First-principles data

| crystal | symmetry | system | method | remark | result |
|---|---|---|---|---|---|
| a-SiO2 deposited on SiGe (75% Ge) (001) | - | - | r²SCAN with dielectric-dependent hybrid r²SCAN band edges | the glass was annealed by switching bonds; this method missed its lab check | hole barrier height 6.25 eV; IPE threshold 3.99 eV |
| Ir2Ga2Si | P-3m1, no. 164 | 193Ir Mössbauer spectroscopy | DFT-r2SCAN | - | QS(Ir) -0.38 mm/s; electric field gradient (EFG) V_zz at iridium nuclei -2.45 ×10²¹ V/m²; EFG asymmetry parameter η at the Ir site 0.00 |
| SrBi2O4 | C2/m | interstitial O, in the growth that favours it most | r²SCAN+rVV10 with HSE06 band edges | - | defect formation energy ΔH_D,q (q = +2, E_F = E_V) -0.34 eV |
| KSn4(PO4)3 | R3c, no. 161 | calculated at 300 K | DFT-r2SCAN | - | κ_lat 0.99 W/m-K; κ_L (isotopically pure) 0.99 W/m-K; polycrystalline lattice thermal conductivity (100 nm grain size) 0.83 W/m-K; lattice contribution to the thermal diffusivity 0.58 mm²/s; heat-capacity-weighted anharmonic linewidth-to-frequency ratio in percent 3.1 |
| Ba13Sn8Si6As22 | I-42m, no. 121 | substitutional manganese impurity at the tin site (MnSn), at the allowed chemical potentials that minimize its formation energy | r²SCAN+rVV10 with HSE06 band edges | - | defect formation enthalpy with the Fermi energy at midgap 1.07 eV |
| CaNiN (calcium nickel nitride) | P42/mmc, no. 131 | - | DFT-r2SCAN | - | bulk elastic modulus 114 GPa |
| Cu7Ag | C2/m | - | DFT-r2SCAN | - | energy of the lowest plasmon mode 9.53 eV |
| ZnSnP14 | Pnma, no. 62 | - | r²SCAN + spin-orbit coupling | The undoped crystal's own electrons and holes change the coefficient by 10 μV/K or more up to 10¹⁸ per cm³ at 900 K, and the second set's often at heavier doping and lower temperature too. Those values hang on the gap, and on giving electrons and holes the same relaxation time. r2SCAN usually makes a gap too narrow. In the DFT code and without spin-orbit coupling, HSE06 gives these bands a gap of 1.88 eV | intrinsic S at 600 K -483 uV/K |
| GdCo5 | P6/mmm, no. 191 | - | DFT-r2SCAN | - | N(E_F) 0.86 per eV per atom |
| C26H20N2S6 | P-1, no. 2 | - | r²SCAN+rVV10 shifted to the HSE06 gap | - | theoretical onset energy in excess of the band gap E_g 0.17 eV |
| Sr3InRhO6 | R-3c, no. 167 | substitutional iron impurity at the rhodium site (FeRh) | DFT-HSE06 | - | (0/-) acceptor level above the valence band 2.44 eV; (0/-) acceptor level below the conduction band 0.88 eV |
| AgHg2RhF8 | P2/m, no. 10 | - | r²SCAN+rVV10 | - | electric field gradient (EFG) V_zz at mercury nuclei 16.7 ×10²¹ V/m²; EFG asymmetry parameter η at the Hg site 0.67; absolute value of eQV_zz/h at the mercury nucleus 156 MHz; highest NQR transition frequency for Hg 83.5 MHz |